Simulation summary

HSE gives Pb4SnSe2Te3 (Imm2) a volume per atom of 32 Å3/atom.